DFT results

Ru at the Al position in Al1 N1 was studied in r²SCAN with HSE06 band edges (remark: such peaks were too low in GaN), where its emission peak if radiative (hole capture at charge 0) equals 2.22 eV.